Calculated properties

## InAuMg, film with its surfaces parallel to the (110) planes, ~9 Å thick, outermost Au replaced by Hg
DFT-HSE06 results
electron work function: 4.10 eV